DFT results

Crystal & System & Method & Remark & Result \\
\hline
a-Si$_3$N$_4$ with 4.3 NH$_2$/nm² and 4.3 NH/nm² & reaction N-H* + butanal → N-(butanal·H)*, supercell area 1.16 nm², p$_{gas}$ = 10 Pa & transition-state theory on optB88-vdW//r2SCAN+rVV10 & r2SCAN+rVV10 missed its lab check on sticking probabilities; includes a surface proton's move; its edge-sharing tetrahedra may be unusually reactive; one patch of a glass that a learned potential made; the product can fall back, so it assumes a further step that takes 1 s; the slab has a lower form; with estimated vibrations & log10 of the net rate per site in s⁻¹ at 150 °C, ignoring competing reactions -13.4; log10 of the net rate per site in s⁻¹ at 250 °C, ignoring competing reactions -13.7; log10 of the net rate per site in s⁻¹ at 350 °C, ignoring competing reactions -13.8; log10 of the net rate per site in s⁻¹ at 450 °C, ignoring competing reactions -13.9 \\
amorphous phase of In-Ga-Zn-O with 5:1:3 cation stoichiometry & O atom (neighbours In at 2.03 Å (which has 5 O), In at 2.17 Å (5 O), In at 2.36 Å (7 O), In at 2.38 Å (5 O); 1.8 Å from the defect) at an O vacancy holding one H (charge -1; as H on metal; the missing O was bonded to 3 In and 1 Zn; nearest metals In at 1.7 Å, Zn at 2.1 Å, In at 2.5 Å, In at 2.6 Å and In at 3.4 Å) & r2SCAN & not checked against measurements; a learned potential made the glass; it may ionize in a larger cell; metals trap two of the electrons, and in HSE06 such forms are almost never as stable as charge +1; without the cell's charged background, about 0.2 eV higher per unit of positive charge; with the core hole its sign may differ & O 1s binding energy shift without final-state effects, relative to the O average in the defect-free film -0.56 eV; initial-state O 1s core-level shift (CLS) from the same atom's binding energy in the pristine structure -0.69 eV \\